DFT results

W2C (ditungsten carbide) (R-3m, #166) was studied in GAM, where its resistivity–mean free path product in the basal plane equals 7.470 10⁻¹⁶ Ω m² and its (ρλ)_c equals 10.81 10⁻¹⁶ Ω m².
Within r2SCAN, rock-salt titanium nitride (-1.2% (111) biaxial strain) is found to have a resistivity–mean free path product in the basal plane of 5.880 10⁻¹⁶ Ω m², a (ρλ)_c of 6.066 10⁻¹⁶ Ω m², a strain energy per atom of 5.052 meV per atom and a mean in-plane stress (negative in compression) of -7.421 GPa.
Within PBEsol, Hf2CuH2 (I4/mmm) is found to have a resistivity–mean free path product in the basal plane of 8.991 10⁻¹⁶ Ω m², a (ρλ)_c of 12.36 10⁻¹⁶ Ω m², a Poisson's ratio (Hill) of 0.351, a polycrystalline longitudinal elastic wave velocity v_l of 4.218 km/s, a S-wave velocity of the polycrystalline material of 2.021 km/s and a θ_D from elastic constants of 297.9 K.
Within PBEsol, TiVC (P4/nmm) is found to have a resistivity–mean free path product in the basal plane of 8.692 10⁻¹⁶ Ω m², a (ρλ)_c of 10.87 10⁻¹⁶ Ω m², a Poisson's ratio (Hill) of 0.263, a polycrystalline longitudinal elastic wave velocity v_l of 8.451 km/s, a S-wave velocity of the polycrystalline material of 4.793 km/s and a θ_D from elastic constants of 705.6 K.
Pt3Ag2Cu (P-3m1) was studied in PBEsol, where its resistivity–mean free path product in the basal plane equals 7.205 10⁻¹⁶ Ω m², its (ρλ)_c equals 15.09 10⁻¹⁶ Ω m², its Poisson's ratio (Hill) equals 0.344, its polycrystalline longitudinal elastic wave velocity v_l equals 4.345 km/s, its S-wave velocity of the polycrystalline material equals 2.119 km/s and its θ_D from elastic constants equals 288.1 K.
TaZn3 (P-6m2) (on the lattice of TaAu3) was studied in PBEsol, where its resistivity–mean free path product in the basal plane equals 9.287 10⁻¹⁶ Ω m² and its (ρλ)_c equals 22.03 10⁻¹⁶ Ω m².
Within r2SCAN, Rh2CuAl (P4/mmm, #123) is found to have a resistivity–mean free path product in the basal plane of 8.897 10⁻¹⁶ Ω m² and a (ρλ)_c of 7.106 10⁻¹⁶ Ω m².
Within PBEsol, Hf2PdPt3 (P4mm, #99) is found to have a resistivity–mean free path product in the basal plane of 10.69 10⁻¹⁶ Ω m², a (ρλ)_c of 18.92 10⁻¹⁶ Ω m² and a Poisson's ratio (Hill) of 0.396.
Zr2HfIn3 (P4/mmm, #123) was studied in PBEsol, where its resistivity–mean free path product in the basal plane equals 9.757 10⁻¹⁶ Ω m², its (ρλ)_c equals 19.19 10⁻¹⁶ Ω m², its Poisson's ratio (Hill) equals 0.274, its polycrystalline longitudinal elastic wave velocity v_l equals 4.417 km/s, its S-wave velocity of the polycrystalline material equals 2.465 km/s and its θ_D from elastic constants equals 295.7 K.
Within PBEsol, NbNiSi (P63mc) is found to have a resistivity–mean free path product in the basal plane of 38.68 10⁻¹⁶ Ω m², a (ρλ)_c of 9.818 10⁻¹⁶ Ω m², a Poisson's ratio (Hill) of 0.297, a polycrystalline longitudinal elastic wave velocity v_l of 6.676 km/s, a S-wave velocity of the polycrystalline material of 3.590 km/s and a θ_D from elastic constants of 501.0 K.
Within r2SCAN, NiSi2 (nickel disilicide) (Fm-3m, #225) (+2% (001) biaxial strain) is found to have a resistivity–mean free path product in the basal plane of 13.17 10⁻¹⁶ Ω m², a (ρλ)_c of 15.37 10⁻¹⁶ Ω m², a strain energy per atom of 5.416 meV per atom and a mean in-plane stress (negative in compression) of 3.245 GPa.
Within r2SCAN, La2SbTe (R-3m, #166) is found to have a resistivity–mean free path product in the basal plane of 21.51 10⁻¹⁶ Ω m² and a (ρλ)_c of 21.63 10⁻¹⁶ Ω m².
Within PBEsol, LaTa2Ge2 (I4/mmm, #139) is found to have a resistivity–mean free path product in the basal plane of 15.97 10⁻¹⁶ Ω m², a (ρλ)_c of 34.53 10⁻¹⁶ Ω m² and a Poisson's ratio (Hill) of 0.344.
Ru2GaP (P4/mmm, #123) (lattice fixed to that of Ru2AlP) was studied in r2SCAN, where its resistivity–mean free path product in the basal plane equals 10.97 10⁻¹⁶ Ω m² and its (ρλ)_c equals 17.56 10⁻¹⁶ Ω m².
Within PBEsol, TiPt2In (P4/mmm) is found to have a resistivity–mean free path product in the basal plane of 12.26 10⁻¹⁶ Ω m² and a (ρλ)_c of 14.72 10⁻¹⁶ Ω m².
Au2GeSb (R-3m, #166) was studied in r2SCAN, where its resistivity–mean free path product in the basal plane equals 7.753 10⁻¹⁶ Ω m² and its (ρλ)_c equals 8.640 10⁻¹⁶ Ω m².
Within r2SCAN, Sr2MgAl (R3m) is found to have a resistivity–mean free path product in the basal plane of 22.55 10⁻¹⁶ Ω m² and a (ρλ)_c of 17.57 10⁻¹⁶ Ω m².
Within r2SCAN, Pt (Fm-3m) (+0.75% biaxial strain in the (111) plane) is found to have a resistivity–mean free path product in the basal plane of 3.809 10⁻¹⁶ Ω m², a (ρλ)_c of 3.366 10⁻¹⁶ Ω m², a strain energy per atom of 1.312 meV per atom and a mean in-plane stress (negative in compression) of 1.980 GPa.
Within BEEF-vdW, Cd3Pd (I4/mmm) is found to have a resistivity–mean free path product in the basal plane of 9.738 10⁻¹⁶ Ω m² and a (ρλ)_c of 14.92 10⁻¹⁶ Ω m².
Within BEEF-vdW, RhCu (R-3m, #166) (lattice fixed to that of PtCu) (remark: doubtful: the cells may be in different spin or electronic states, so their differences needn't come from the stated change) is found to have a resistivity–mean free path product in the basal plane of 5.497 10⁻¹⁶ Ω m² and a (ρλ)_c of 6.484 10⁻¹⁶ Ω m².
LaPtNiSi (R3m, #160) (lattice fixed to that of LaPtNiAl) was studied in PBEsol, where its resistivity–mean free path product in the basal plane equals 9.885 10⁻¹⁶ Ω m² and its (ρλ)_c equals 24.00 10⁻¹⁶ Ω m².
fluorite-type PtGa2 (Fm-3m) (+2% uniaxial strain along [001], other dimensions held) was studied in PBEsol, where its resistivity–mean free path product in the basal plane equals 8.348 10⁻¹⁶ Ω m², its (ρλ)_c equals 7.776 10⁻¹⁶ Ω m², its strain energy per atom equals 3.205 meV per atom and its uniaxial stress (tension positive) equals 2.884 GPa.
Y2RuMg (P4/mmm) was studied in r2SCAN, where its resistivity–mean free path product in the basal plane equals 23.35 10⁻¹⁶ Ω m² and its (ρλ)_c equals 12.44 10⁻¹⁶ Ω m².
Within PBEsol, Sc2ZrGaN (P4/mmm, #123) is found to have a resistivity–mean free path product in the basal plane of 16.30 10⁻¹⁶ Ω m², a (ρλ)_c of 14.18 10⁻¹⁶ Ω m², a Poisson's ratio (Hill) of 0.221, a polycrystalline longitudinal elastic wave velocity v_l of 6.900 km/s, a S-wave velocity of the polycrystalline material of 4.130 km/s and a θ_D from elastic constants of 534.8 K.